Relaxed structures from a DFT study of the reaction O-ZrCl(OH)2* + H2O → O-Zr(OH)3* + HCl (co-reactant's ligand exchange; following O-H* + ZrCl4 → O-ZrCl3* + HCl and then O-ZrCl3* + H2O → O-ZrCl2(OH)* + HCl and then O-ZrCl2(OH)* + H2O → O-ZrCl(OH)2* + HCl; the grafted Zr is bonded to one O and one OH of the surface) on α-cristobalite SiO2(101) with 4.9 single silanols per nm²

They can include metastable forms, forms that only their symmetry keeps from distorting, and reference structures, such as a clean host or a free molecule. Many lattices were held, and may come from another functional. Learned potentials proposed many of the starting structures, and made any amorphous part.

A slab (1 Cl, 19 H, 67 O, 32 Si and 1 Zr atoms), relaxed in r2SCAN+rVV10 with the first 40 atoms held:
120
Lattice="12.8567 0 0 -2.0524 12.6918 0 0 0 25" pbc="T T F"
H 7.08 2.814 6
H 3.353 5.987 6
H -0.375 9.16 6
H 8.755 12.333 6
H 1.73 0.184 6.474
H 10.859 3.357 6.474
H 7.132 6.53 6.474
H 3.405 9.703 6.474
O 5.86 1.102 7.332
O 2.133 4.275 7.332
O 11.262 7.448 7.332
O 7.535 10.621 7.332
Si 6.589 2.542 7.355
Si 2.862 5.715 7.355
Si -0.866 8.888 7.355
Si 8.264 12.061 7.355
Si 2.254 0.294 7.843
O 9.266 0.518 7.774
Si 11.383 3.467 7.843
O 5.539 3.691 7.774
Si 7.656 6.64 7.843
O 1.812 6.864 7.774
Si 3.929 9.813 7.843
O 10.942 10.037 7.774
O 0 2.816 7.898
O 9.129 5.989 7.898
O 5.402 9.162 7.898
O 1.675 12.335 7.898
Si 5.232 0.017 8.345
O 2.383 1.84 8.29
Si 1.505 3.19 8.345
O 11.512 5.013 8.29
Si 10.634 6.363 8.345
O 7.785 8.186 8.29
Si 6.907 9.536 8.345
O 4.058 11.358 8.29
O 7.806 2.577 8.414
O 4.078 5.75 8.414
O 0.351 8.923 8.414
O 9.48 12.096 8.414
Si 9.109 1.721 8.849
Si 1.649 8.063 8.849
Si 10.78 11.238 8.849
O 10.409 2.677 8.866
Si 5.378 4.893 8.854
O 6.68 5.848 8.865
O 2.951 9.022 8.868
O -0.773 12.193 8.866
O 5.246 0.655 9.832
O 1.542 3.838 9.821
O 10.635 7.011 9.824
O 6.926 10.16 9.835
O 8.943 1.131 10.347
O 5.184 4.315 10.349
O 1.445 7.457 10.332
O 10.573 10.66 10.34
O 0.099 2.169 11.227
Si 4.576 0.422 11.278
Si 0.876 3.59 11.265
O 9.194 5.378 11.28
Si 9.988 6.79 11.286
O 5.465 8.52 11.294
Si 6.286 9.911 11.29
O 1.753 11.692 11.261
O 3.581 1.63 11.648
O -0.148 4.791 11.599
O 8.986 8.005 11.642
O 5.278 11.142 11.627
Si 9.454 1.382 11.864
Si 5.685 4.528 11.877
Si 1.946 7.658 11.858
Si 11.092 10.869 11.859
O -0.306 10.206 12.049
O 10.911 0.751 12.138
O 7.149 3.882 12.092
O 3.413 7.028 12.081
O 9.557 2.947 12.213
O 2.088 9.231 12.204
O -1.605 12.435 12.22
O 5.815 6.092 12.252
Si 1.23 10.593 12.34
O 5.761 0.428 12.396
Si 12.467 1.117 12.366
O 2.028 3.605 12.399
Si 8.681 4.3 12.38
O 11.173 6.793 12.385
Si 4.943 7.443 12.402
O 7.437 9.954 12.421
Si -0.378 5.914 12.749
Si 5.071 12.325 12.695
O 8.386 0.614 12.824
Si 3.359 2.771 12.791
O 4.642 3.755 12.843
O 0.901 6.904 12.834
Si 8.786 9.127 12.803
O 10.043 10.14 12.842
O -0.149 1.78 13.835
O 1.485 11.193 13.817
O 8.814 4.896 13.879
O 5.212 8.033 13.879
H 0.762 1.751 14.165
O 3.023 2.116 14.23
H 9.701 5.108 14.201
O -0.72 5.2 14.169
O 4.767 11.635 14.184
H -0.371 4.315 14.321
O 8.649 8.492 14.28
H 4.585 8.566 14.416
H 5.306 10.868 14.434
H 7.859 7.97 14.459
H 3.713 1.616 14.716
Zr 2.722 11.356 15.317
O 4.942 0.63 15.584
O 3.814 9.679 15.556
H 5.62 1.253 15.856
H 3.631 9.09 16.31
O 1.654 10.934 16.953
H 1.092 11.495 17.494
H 1.994 9.574 17.718
Cl 2.478 8.414 18.193

A slab (1 Cl, 19 H, 67 O, 32 Si and 1 Zr atoms), relaxed in r2SCAN+rVV10 with the first 40 atoms held:
120
Lattice="12.8567 0 0 -2.0524 12.6918 0 0 0 25" pbc="T T F"
H 7.08 2.814 6
H 3.353 5.987 6
H -0.375 9.16 6
H 8.755 12.333 6
H 1.73 0.184 6.474
H 10.859 3.357 6.474
H 7.132 6.53 6.474
H 3.405 9.703 6.474
O 5.86 1.102 7.332
O 2.133 4.275 7.332
O 11.262 7.448 7.332
O 7.535 10.621 7.332
Si 6.589 2.542 7.355
Si 2.862 5.715 7.355
Si -0.866 8.888 7.355
Si 8.264 12.061 7.355
Si 2.254 0.294 7.843
O 9.266 0.518 7.774
Si 11.383 3.467 7.843
O 5.539 3.691 7.774
Si 7.656 6.64 7.843
O 1.812 6.864 7.774
Si 3.929 9.813 7.843
O 10.942 10.037 7.774
O 0 2.816 7.898
O 9.129 5.989 7.898
O 5.402 9.162 7.898
O 1.675 12.335 7.898
Si 5.232 0.017 8.345
O 2.383 1.84 8.29
Si 1.505 3.19 8.345
O 11.512 5.013 8.29
Si 10.634 6.363 8.345
O 7.785 8.186 8.29
Si 6.907 9.536 8.345
O 4.058 11.358 8.29
O 7.806 2.577 8.414
O 4.078 5.75 8.414
O 0.351 8.923 8.414
O 9.48 12.096 8.414
Si 9.103 1.72 8.845
Si 1.648 8.062 8.849
O 10.41 2.669 8.869
Si 5.38 4.895 8.85
O 6.682 5.85 8.864
O 2.953 9.018 8.867
Si 10.782 11.238 8.853
O -0.774 12.197 8.866
O 5.252 0.681 9.816
O 1.556 3.795 9.844
O 10.649 7.002 9.828
O 6.928 10.167 9.833
O 8.88 1.125 10.331
O 5.202 4.327 10.349
O 1.43 7.45 10.325
O 10.602 10.668 10.353
O 1.801 11.672 11.214
Si 4.602 0.412 11.265
O 0.102 2.161 11.295
Si 0.917 3.562 11.304
O 9.282 5.322 11.299
Si 10.034 6.756 11.299
O 5.519 8.483 11.277
Si 6.315 9.886 11.295
O -0.088 4.781 11.627
O 3.59 1.6 11.665
O 9.006 7.946 11.664
O 5.283 11.083 11.674
Si 9.436 1.324 11.835
Si 1.975 7.65 11.836
Si 5.729 4.528 11.868
Si -1.728 10.849 11.876
O 10.889 0.643 11.991
O 3.441 6.997 12.001
O 7.192 3.875 12.06
O -0.252 10.228 12.061
O 9.582 2.877 12.226
O 2.132 9.218 12.176
Si 12.408 1.072 12.35
O 5.849 6.084 12.282
Si 1.299 10.595 12.329
O -1.624 12.412 12.291
O 5.804 0.435 12.358
Si 8.729 4.248 12.382
O 11.228 6.785 12.387
Si 4.953 7.427 12.381
O 7.486 9.927 12.405
O 2.06 3.548 12.451
Si 5.069 12.285 12.716
O 8.403 0.56 12.834
Si 3.421 2.748 12.806
O 4.689 3.747 12.823
Si -0.324 5.913 12.765
O 0.955 6.902 12.844
Si 8.821 9.088 12.806
O 10.096 10.078 12.845
O 12.531 1.785 13.815
O 1.606 11.223 13.772
O 8.843 4.826 13.89
O 5.136 8.047 13.861
H 9.722 5.055 14.218
O -0.664 5.203 14.188
O 4.729 11.653 14.215
O 3.275 2.104 14.29
H -0.268 4.339 14.348
O 8.67 8.473 14.291
H 4.467 8.592 14.333
H 5.084 10.777 14.441
H 7.875 7.962 14.476
H 12.374 1.233 14.586
H 4.126 1.818 14.718
H 2.586 0.71 15.193
O 3.654 9.76 15.423
Zr 2.666 11.569 15.391
O 5.27 0.814 15.48
H 6.163 1.169 15.459
O 0.606 12.612 15.777
H 3.503 9.236 16.217
H 2.615 0.228 16.691
Cl 2.192 11.082 17.736

A slab (1 Cl, 19 H, 67 O, 32 Si and 1 Zr atoms), relaxed in r2SCAN+rVV10 with the first 40 atoms held:
120
Lattice="12.8567 0 0 -2.0524 12.6918 0 0 0 25" pbc="T T F"
H 7.08 2.814 6
H 3.353 5.987 6
H -0.375 9.16 6
H 8.755 12.333 6
H 1.73 0.184 6.474
H 10.859 3.357 6.474
H 7.132 6.53 6.474
H 3.405 9.703 6.474
O 5.86 1.102 7.332
O 2.133 4.275 7.332
O 11.262 7.448 7.332
O 7.535 10.621 7.332
Si 6.589 2.542 7.355
Si 2.862 5.715 7.355
Si -0.866 8.888 7.355
Si 8.264 12.061 7.355
Si 2.254 0.294 7.843
O 9.266 0.518 7.774
Si 11.383 3.467 7.843
O 5.539 3.691 7.774
Si 7.656 6.64 7.843
O 1.812 6.864 7.774
Si 3.929 9.813 7.843
O 10.942 10.037 7.774
O 0 2.816 7.898
O 9.129 5.989 7.898
O 5.402 9.162 7.898
O 1.675 12.335 7.898
Si 5.232 0.017 8.345
O 2.383 1.84 8.29
Si 1.505 3.19 8.345
O 11.512 5.013 8.29
Si 10.634 6.363 8.345
O 7.785 8.186 8.29
Si 6.907 9.536 8.345
O 4.058 11.358 8.29
O 7.806 2.577 8.414
O 4.078 5.75 8.414
O 0.351 8.923 8.414
O 9.48 12.096 8.414
Si 9.103 1.72 8.845
Si 1.648 8.062 8.848
O 10.41 2.669 8.869
Si 5.38 4.895 8.851
O 6.683 5.85 8.864
O 2.952 9.018 8.867
Si 10.781 11.238 8.853
O -0.774 12.197 8.866
O 5.253 0.68 9.817
O 1.553 3.794 9.845
O 10.65 7.002 9.827
O 6.93 10.166 9.832
O 8.88 1.126 10.333
O 1.43 7.449 10.324
O 5.201 4.33 10.35
O 10.598 10.667 10.351
O 1.803 11.668 11.209
Si 4.605 0.407 11.264
O 0.106 2.155 11.298
Si 0.918 3.557 11.307
O 9.29 5.312 11.292
Si 10.036 6.749 11.297
O 5.524 8.473 11.269
Si 6.318 9.878 11.294
O -0.086 4.774 11.637
O 3.593 1.593 11.667
O 9.005 7.934 11.666
O 5.283 11.073 11.672
Si 9.436 1.318 11.838
Si 1.976 7.647 11.835
Si 5.73 4.528 11.869
Si -1.728 10.842 11.873
O 10.891 0.639 11.989
O 3.441 6.993 11.998
O -0.252 10.22 12.05
O 7.195 3.876 12.057
O 9.58 2.87 12.236
O 2.135 9.216 12.174
O 5.848 6.081 12.292
Si 1.298 10.591 12.323
O -1.622 12.404 12.292
O 5.806 0.426 12.359
Si 12.41 1.064 12.351
Si 8.732 4.245 12.38
O 11.229 6.78 12.386
Si 4.952 7.426 12.38
O 7.488 9.919 12.404
O 2.065 3.544 12.451
Si 5.071 12.274 12.715
O 8.405 0.548 12.833
Si 3.425 2.743 12.807
O 4.694 3.74 12.824
Si -0.323 5.911 12.77
O 0.956 6.901 12.844
Si 8.822 9.08 12.806
O 10.098 10.07 12.842
O 12.534 1.77 13.819
O 1.597 11.223 13.766
O 8.845 4.835 13.884
O 5.129 8.062 13.853
H 9.725 5.051 14.219
O -0.666 5.212 14.198
O 4.73 11.637 14.212
O 3.279 2.1 14.291
O 8.676 8.469 14.293
H 4.451 8.593 14.33
H -0.27 4.35 14.37
H 5.086 10.759 14.43
H 7.893 7.939 14.477
H 12.431 1.201 14.586
H 4.13 1.812 14.717
H 2.591 0.707 15.193
H 6.167 1.154 15.441
O 3.63 9.742 15.411
Zr 2.66 11.559 15.384
O 5.273 0.802 15.475
O 0.607 12.608 15.776
H 3.481 9.221 16.208
H 2.624 0.222 16.692
Cl 2.189 11.075 17.731

A slab (1 Cl, 19 H, 67 O, 32 Si and 1 Zr atoms), relaxed in r2SCAN+rVV10 with the first 40 atoms held:
120
Lattice="12.8567 0 0 -2.0524 12.6918 0 0 0 25" pbc="T T F"
H 7.08 2.814 6
H 3.353 5.987 6
H -0.375 9.16 6
H 8.755 12.333 6
H 1.73 0.184 6.474
H 10.859 3.357 6.474
H 7.132 6.53 6.474
H 3.405 9.703 6.474
O 5.86 1.102 7.332
O 2.133 4.275 7.332
O 11.262 7.448 7.332
O 7.535 10.621 7.332
Si 6.589 2.542 7.355
Si 2.862 5.715 7.355
Si -0.866 8.888 7.355
Si 8.264 12.061 7.355
Si 2.254 0.294 7.843
O 9.266 0.518 7.774
Si 11.383 3.467 7.843
O 5.539 3.691 7.774
Si 7.656 6.64 7.843
O 1.812 6.864 7.774
Si 3.929 9.813 7.843
O 10.942 10.037 7.774
O 0 2.816 7.898
O 9.129 5.989 7.898
O 5.402 9.162 7.898
O 1.675 12.335 7.898
Si 5.232 0.017 8.345
O 2.383 1.84 8.29
Si 1.505 3.19 8.345
O 11.512 5.013 8.29
Si 10.634 6.363 8.345
O 7.785 8.186 8.29
Si 6.907 9.536 8.345
O 4.058 11.358 8.29
O 7.806 2.577 8.414
O 4.078 5.75 8.414
O 0.351 8.923 8.414
O 9.48 12.096 8.414
Si 1.647 8.063 8.847
Si 9.106 1.718 8.855
O 10.408 2.673 8.867
Si 5.378 4.897 8.859
O 6.684 5.846 8.864
O 2.953 9.017 8.869
Si 10.781 11.239 8.851
O -0.774 12.195 8.865
O 5.241 0.652 9.831
O 1.541 3.829 9.825
O 10.633 7.001 9.829
O 6.974 10.172 9.822
O 1.41 7.458 10.324
O 10.592 10.66 10.345
O 8.916 1.139 10.357
O 5.182 4.375 10.376
O 0.06 2.173 11.222
O 5.51 8.47 11.184
Si 6.299 9.88 11.25
Si 4.572 0.416 11.278
Si 0.862 3.581 11.263
O 9.224 5.333 11.287
Si 9.99 6.762 11.288
O 1.717 11.703 11.256
O 5.258 11.089 11.55
O 3.602 1.645 11.647
O -0.151 4.794 11.588
O 8.97 7.963 11.648
Si 1.917 7.671 11.843
Si 9.398 1.342 11.892
Si 5.65 4.581 11.917
Si 11.079 10.879 11.875
O 3.392 7.044 12.028
O 10.874 0.746 12.143
O 7.117 3.947 12.14
O -0.321 10.233 12.117
O 2.061 9.24 12.188
O -1.64 12.449 12.232
O 9.469 2.899 12.295
O 5.764 0.382 12.384
Si 12.427 1.126 12.366
O 2.004 3.582 12.406
Si 8.664 4.298 12.409
O 5.764 6.135 12.36
O 11.173 6.787 12.389
Si 4.905 7.507 12.351
O 7.418 9.911 12.413
Si 1.227 10.615 12.363
Si -0.378 5.907 12.747
Si 5.037 12.219 12.671
O 8.357 0.509 12.834
Si 3.347 2.767 12.799
O 0.899 6.902 12.838
Si 8.778 9.101 12.796
O 10.009 10.143 12.83
O 4.603 3.788 12.857
O 5.071 8.353 13.724
O -0.197 1.808 13.829
O 1.551 11.212 13.825
O 8.837 4.948 13.889
H 5.063 10.451 14.027
O 4.733 11.371 14.084
H 0.702 1.739 14.185
O 3.025 2.1 14.233
H 9.742 5.09 14.199
O -0.714 5.176 14.161
H -0.385 4.277 14.284
O 8.672 8.467 14.278
H 8.12 7.687 14.389
H 4.351 8.533 14.389
H 3.721 1.567 14.682
Zr 2.715 11.323 15.394
O 4.995 0.617 15.461
O 3.442 9.376 15.485
H 2.853 8.752 15.924
H 5.513 1.25 15.962
H 5.331 11.862 16.585
O 4.548 11.41 16.921
H 4.788 10.472 16.974
Cl 1.19 10.947 17.18

A slab (1 Cl, 19 H, 67 O, 32 Si and 1 Zr atoms), relaxed in r2SCAN+rVV10 with the first 40 atoms held:
120
Lattice="12.8567 0 0 -2.0524 12.6918 0 0 0 25" pbc="T T F"
H 7.08 2.814 6
H 3.353 5.987 6
H -0.375 9.16 6
H 8.755 12.333 6
H 1.73 0.184 6.474
H 10.859 3.357 6.474
H 7.132 6.53 6.474
H 3.405 9.703 6.474
O 5.86 1.102 7.332
O 2.133 4.275 7.332
O 11.262 7.448 7.332
O 7.535 10.621 7.332
Si 6.589 2.542 7.355
Si 2.862 5.715 7.355
Si -0.866 8.888 7.355
Si 8.264 12.061 7.355
Si 2.254 0.294 7.843
O 9.266 0.518 7.774
Si 11.383 3.467 7.843
O 5.539 3.691 7.774
Si 7.656 6.64 7.843
O 1.812 6.864 7.774
Si 3.929 9.813 7.843
O 10.942 10.037 7.774
O 0 2.816 7.898
O 9.129 5.989 7.898
O 5.402 9.162 7.898
O 1.675 12.335 7.898
Si 5.232 0.017 8.345
O 2.383 1.84 8.29
Si 1.505 3.19 8.345
O 11.512 5.013 8.29
Si 10.634 6.363 8.345
O 7.785 8.186 8.29
Si 6.907 9.536 8.345
O 4.058 11.358 8.29
O 7.806 2.577 8.414
O 4.078 5.75 8.414
O 0.351 8.923 8.414
O 9.48 12.096 8.414
Si 1.65 8.063 8.849
Si 9.109 1.72 8.85
O 10.409 2.677 8.866
Si 5.377 4.893 8.853
O 6.68 5.848 8.866
O 2.953 9.021 8.868
Si 10.781 11.238 8.852
O -0.773 12.194 8.866
O 5.24 0.658 9.829
O 1.538 3.847 9.815
O 10.633 7.009 9.825
O 6.933 10.166 9.831
O 8.939 1.134 10.35
O 5.181 4.316 10.348
O 1.444 7.459 10.332
O 10.593 10.661 10.347
O 0.083 2.19 11.226
Si 4.57 0.436 11.278
Si 0.866 3.609 11.256
O 9.189 5.388 11.295
Si 9.985 6.799 11.288
O 5.464 8.526 11.277
Si 6.282 9.918 11.281
O 1.742 11.71 11.27
O 3.581 1.651 11.641
O -0.155 4.815 11.582
O 8.986 8.02 11.636
O 5.271 11.148 11.607
Si 9.443 1.384 11.871
Si 5.676 4.535 11.877
Si 1.943 7.673 11.856
Si 11.095 10.886 11.872
O 10.903 0.763 12.147
O 7.138 3.89 12.102
O 3.41 7.042 12.082
O -0.304 10.235 12.102
O 9.54 2.95 12.223
O 5.811 6.101 12.243
O 2.082 9.246 12.194
O -1.614 12.458 12.215
O 5.764 0.442 12.387
Si 12.459 1.137 12.367
O 2.021 3.633 12.384
Si 8.67 4.306 12.388
O 11.169 6.808 12.389
Si 4.943 7.454 12.39
O 7.428 9.963 12.418
Si 1.241 10.616 12.364
Si -0.38 5.928 12.743
Si 5.059 12.319 12.686
O 8.378 0.605 12.827
Si 3.342 2.789 12.785
O 4.628 3.773 12.845
O 0.899 6.919 12.835
Si 8.782 9.142 12.798
O 10.034 10.159 12.845
O -0.151 1.806 13.832
O 1.546 11.212 13.832
O 8.801 4.899 13.89
O 5.215 8.052 13.866
H 0.758 1.761 14.169
O 2.988 2.139 14.22
H 9.687 5.122 14.205
O -0.712 5.199 14.158
O 4.757 11.598 14.165
H -0.381 4.302 14.286
O 8.635 8.497 14.272
H 7.849 7.962 14.426
H 4.559 8.585 14.38
H 5.319 10.836 14.371
H 3.683 1.624 14.695
O 4.951 0.71 15.433
O 3.65 9.558 15.429
Zr 2.736 11.41 15.372
H 5.699 1.305 15.523
H 3.131 8.88 15.878
O 4.387 11.628 17.102
Cl 1.239 10.968 17.192
H 4.612 10.722 17.351
H 4.037 12.051 17.895

A slab (18 H, 67 O, 32 Si and 1 Zr atoms), relaxed in r2SCAN+rVV10 with the first 40 atoms held:
118
Lattice="12.8567 0 0 -2.0524 12.6918 0 0 0 25" pbc="T T F"
H 7.08 2.814 6
H 3.353 5.987 6
H -0.375 9.16 6
H 8.755 12.333 6
H 1.73 0.184 6.474
H 10.859 3.357 6.474
H 7.132 6.53 6.474
H 3.405 9.703 6.474
O 5.86 1.102 7.332
O 2.133 4.275 7.332
O 11.262 7.448 7.332
O 7.535 10.621 7.332
Si 6.589 2.542 7.355
Si 2.862 5.715 7.355
Si -0.866 8.888 7.355
Si 8.264 12.061 7.355
Si 2.254 0.294 7.843
O 9.266 0.518 7.774
Si 11.383 3.467 7.843
O 5.539 3.691 7.774
Si 7.656 6.64 7.843
O 1.812 6.864 7.774
Si 3.929 9.813 7.843
O 10.942 10.037 7.774
O 0 2.816 7.898
O 9.129 5.989 7.898
O 5.402 9.162 7.898
O 1.675 12.335 7.898
Si 5.232 0.017 8.345
O 2.383 1.84 8.29
Si 1.505 3.19 8.345
O 11.512 5.013 8.29
Si 10.634 6.363 8.345
O 7.785 8.186 8.29
Si 6.907 9.536 8.345
O 4.058 11.358 8.29
O 7.806 2.577 8.414
O 4.078 5.75 8.414
O 0.351 8.923 8.414
O 9.48 12.096 8.414
Si 9.109 1.721 8.849
Si 1.649 8.063 8.849
Si 10.78 11.238 8.85
O 10.409 2.677 8.866
Si 5.377 4.893 8.853
O 6.68 5.848 8.865
O 2.952 9.021 8.867
O -0.773 12.192 8.866
O 5.244 0.661 9.828
O 1.547 3.841 9.818
O 10.64 7.012 9.824
O 6.924 10.156 9.837
O 8.945 1.133 10.348
O 5.186 4.313 10.349
O 1.441 7.458 10.331
O 10.572 10.663 10.342
O 0.109 2.167 11.223
Si 4.584 0.425 11.279
Si 0.883 3.59 11.262
O 9.197 5.379 11.276
Si 9.995 6.789 11.285
O 5.468 8.526 11.312
Si 6.293 9.914 11.298
O 1.773 11.689 11.265
O -0.145 4.788 11.593
O 8.994 8.005 11.642
O 5.29 11.146 11.64
O 3.582 1.627 11.654
Si 9.461 1.384 11.864
Si 5.688 4.524 11.876
Si 1.949 7.657 11.855
Si -1.754 10.869 11.858
O -0.294 10.208 12.035
O 10.919 0.754 12.134
O 7.154 3.88 12.089
O 3.415 7.021 12.067
O 9.566 2.95 12.213
O 2.095 9.227 12.207
O -1.599 12.436 12.224
O 5.82 6.088 12.252
Si 1.241 10.595 12.345
O 5.78 0.448 12.384
Si 12.475 1.118 12.363
O 2.035 3.611 12.395
Si 8.685 4.3 12.375
O 11.178 6.786 12.386
Si 4.942 7.436 12.405
O 7.451 9.954 12.422
Si -0.371 5.908 12.746
Si 5.078 12.333 12.702
O 8.397 0.62 12.83
Si 3.36 2.771 12.794
O 4.648 3.751 12.844
O 0.907 6.9 12.835
Si 8.8 9.127 12.803
O 10.06 10.137 12.847
O -0.143 1.791 13.829
O 1.482 11.191 13.82
O 8.817 4.9 13.875
O 5.195 7.995 13.898
H 0.766 1.754 14.165
O 3.021 2.127 14.236
H 9.705 5.109 14.194
O -0.704 5.184 14.164
O 4.765 11.663 14.194
H -0.379 4.285 14.289
O 8.662 8.488 14.279
H 7.892 7.932 14.441
H 4.596 8.596 14.394
H 5.296 10.896 14.456
H 3.72 1.634 14.725
Zr 2.688 11.396 15.349
O 4.982 0.686 15.505
H 5.753 1.258 15.532
O 3.836 9.712 15.534
H 3.588 9.104 16.239
O 1.615 11.048 16.908
H 1.08 11.296 17.659

A slab (18 H, 67 O, 32 Si and 1 Zr atoms), relaxed in r2SCAN+rVV10 with the first 40 atoms held:
118
Lattice="12.8567 0 0 -2.0524 12.6918 0 0 0 25" pbc="T T F"
H 7.08 2.814 6
H 3.353 5.987 6
H -0.375 9.16 6
H 8.755 12.333 6
H 1.73 0.184 6.474
H 10.859 3.357 6.474
H 7.132 6.53 6.474
H 3.405 9.703 6.474
O 5.86 1.102 7.332
O 2.133 4.275 7.332
O 11.262 7.448 7.332
O 7.535 10.621 7.332
Si 6.589 2.542 7.355
Si 2.862 5.715 7.355
Si -0.866 8.888 7.355
Si 8.264 12.061 7.355
Si 2.254 0.294 7.843
O 9.266 0.518 7.774
Si 11.383 3.467 7.843
O 5.539 3.691 7.774
Si 7.656 6.64 7.843
O 1.812 6.864 7.774
Si 3.929 9.813 7.843
O 10.942 10.037 7.774
O 0 2.816 7.898
O 9.129 5.989 7.898
O 5.402 9.162 7.898
O 1.675 12.335 7.898
Si 5.232 0.017 8.345
O 2.383 1.84 8.29
Si 1.505 3.19 8.345
O 11.512 5.013 8.29
Si 10.634 6.363 8.345
O 7.785 8.186 8.29
Si 6.907 9.536 8.345
O 4.058 11.358 8.29
O 7.806 2.577 8.414
O 4.078 5.75 8.414
O 0.351 8.923 8.414
O 9.48 12.096 8.414
Si 9.108 1.72 8.853
O 10.409 2.677 8.867
Si 5.379 4.892 8.852
O 6.68 5.85 8.865
Si 1.65 8.062 8.851
O 2.952 9.021 8.866
Si 10.781 11.237 8.855
O -0.774 12.195 8.866
O 5.216 0.67 9.822
O 1.526 3.844 9.816
O 10.664 7.015 9.819
O 6.91 10.185 9.827
O 5.201 4.308 10.348
O 1.458 7.449 10.332
O 8.937 1.148 10.358
O 10.591 10.659 10.351
O 0.09 2.177 11.243
O 9.189 5.367 11.225
Si 4.555 0.464 11.279
Si 0.855 3.607 11.258
Si 9.984 6.779 11.256
O 5.447 8.549 11.259
Si 6.254 9.949 11.279
O 1.731 11.736 11.299
O 3.559 1.68 11.641
O -0.181 4.806 11.577
O 8.969 7.992 11.581
O 5.25 11.166 11.646
Si 9.427 1.384 11.886
Si 5.678 4.548 11.878
Si 1.937 7.684 11.862
Si 11.084 10.866 11.884
O 7.146 3.93 12.147
O 3.405 7.064 12.119
O -0.308 10.242 12.122
O 10.89 0.773 12.163
O 9.534 2.953 12.248
O 5.812 6.121 12.214
O 2.067 9.256 12.177
O -1.653 12.434 12.25
O 5.768 0.515 12.358
Si 12.449 1.132 12.385
O 2.009 3.662 12.385
Si 8.691 4.325 12.368
O 11.135 6.792 12.393
Si 4.943 7.473 12.373
O 7.424 9.969 12.398
Si 1.242 10.631 12.394
Si -0.396 5.925 12.732
Si 8.748 9.102 12.742
Si 5.021 12.344 12.722
O 8.365 0.612 12.843
Si 3.333 2.817 12.788
O 4.624 3.797 12.844
O 0.877 6.919 12.822
O 10.02 10.096 12.836
O -0.152 1.803 13.848
O 8.93 5.008 13.832
O 5.141 8.112 13.855
O 1.548 11.195 13.86
O -0.748 5.199 14.149
H 0.764 1.782 14.167
O 2.98 2.184 14.228
H 9.844 4.976 14.152
H 6.047 8.13 14.192
O 8.407 8.366 14.155
O 4.625 11.72 14.195
H -0.331 4.347 14.325
H 8.759 7.478 14.288
H 5.057 10.933 14.561
H 3.71 1.784 14.768
H 5.778 1.414 15.422
O 4.946 0.949 15.538
Zr 2.547 11.662 15.506
O 3.855 10.345 16.2
H 3.724 9.634 16.831
O 1.149 11.533 16.813
H 0.289 11.475 17.224

A slab (18 H, 67 O, 32 Si and 1 Zr atoms), relaxed in r2SCAN+rVV10 with the first 40 atoms held:
118
Lattice="12.8567 0 0 -2.0524 12.6918 0 0 0 25" pbc="T T F"
H 7.08 2.814 6
H 3.353 5.987 6
H -0.375 9.16 6
H 8.755 12.333 6
H 1.73 0.184 6.474
H 10.859 3.357 6.474
H 7.132 6.53 6.474
H 3.405 9.703 6.474
O 5.86 1.102 7.332
O 2.133 4.275 7.332
O 11.262 7.448 7.332
O 7.535 10.621 7.332
Si 6.589 2.542 7.355
Si 2.862 5.715 7.355
Si -0.866 8.888 7.355
Si 8.264 12.061 7.355
Si 2.254 0.294 7.843
O 9.266 0.518 7.774
Si 11.383 3.467 7.843
O 5.539 3.691 7.774
Si 7.656 6.64 7.843
O 1.812 6.864 7.774
Si 3.929 9.813 7.843
O 10.942 10.037 7.774
O 0 2.816 7.898
O 9.129 5.989 7.898
O 5.402 9.162 7.898
O 1.675 12.335 7.898
Si 5.232 0.017 8.345
O 2.383 1.84 8.29
Si 1.505 3.19 8.345
O 11.512 5.013 8.29
Si 10.634 6.363 8.345
O 7.785 8.186 8.29
Si 6.907 9.536 8.345
O 4.058 11.358 8.29
O 7.806 2.577 8.414
O 4.078 5.75 8.414
O 0.351 8.923 8.414
O 9.48 12.096 8.414
Si 9.109 1.721 8.849
Si 1.65 8.063 8.848
Si 10.78 11.238 8.85
O 10.409 2.677 8.866
Si 5.378 4.893 8.853
O 6.68 5.849 8.866
O 2.953 9.021 8.868
O -0.772 12.193 8.866
O 5.244 0.664 9.826
O 1.546 3.841 9.819
O 10.64 7.013 9.823
O 6.92 10.157 9.837
O 8.948 1.131 10.348
O 5.186 4.316 10.35
O 1.443 7.457 10.33
O 10.577 10.659 10.341
O 0.103 2.174 11.227
Si 4.582 0.432 11.277
Si 0.881 3.595 11.262
O 9.192 5.387 11.278
Si 9.992 6.795 11.284
O 5.464 8.533 11.321
Si 6.29 9.92 11.3
O 1.771 11.696 11.263
O 3.578 1.634 11.648
O -0.143 4.798 11.593
O 8.994 8.013 11.639
O 5.288 11.153 11.64
Si 9.461 1.388 11.864
Si 5.687 4.527 11.877
Si 1.95 7.662 11.852
Si -1.751 10.871 11.858
O -0.29 10.214 12.044
O 10.917 0.757 12.142
O 7.152 3.885 12.095
O 3.414 7.024 12.069
O 9.565 2.956 12.206
O 2.099 9.233 12.196
O -1.6 12.44 12.215
O 5.816 6.091 12.253
Si 1.247 10.6 12.344
O 5.778 0.459 12.38
Si 12.474 1.121 12.365
O 2.033 3.615 12.396
Si 8.684 4.304 12.376
O 11.176 6.794 12.385
Si 4.94 7.439 12.41
O 7.452 9.964 12.421
Si -0.373 5.919 12.744
Si 5.074 12.342 12.701
O 8.395 0.627 12.83
Si 3.358 2.773 12.794
O 4.644 3.755 12.844
O 0.904 6.912 12.833
Si 8.799 9.135 12.801
O 10.061 10.141 12.847
O -0.136 1.783 13.834
O 1.502 11.192 13.819
O 8.822 4.9 13.876
O 5.191 7.99 13.907
H 0.776 1.751 14.162
O 3.019 2.126 14.234
H 9.711 5.11 14.191
O -0.709 5.199 14.164
O 4.755 11.679 14.194
H -0.369 4.308 14.302
O 8.659 8.493 14.277
H 7.878 7.954 14.441
H 4.603 8.603 14.399
H 5.286 10.918 14.471
H 3.718 1.639 14.731
Zr 2.685 11.405 15.365
O 4.975 0.696 15.531
H 5.755 1.255 15.506
O 3.867 9.746 15.568
H 3.642 9.134 16.277
O 1.585 11.046 16.892
H 0.951 11.106 17.603
